According to r2SCAN+rVV10, a film of LaGa2(0001) on BaCu2Se2(101) has a smallest cross-interface atomic separation of 2.85 Å and an interface dipole potential of -0.64 eV.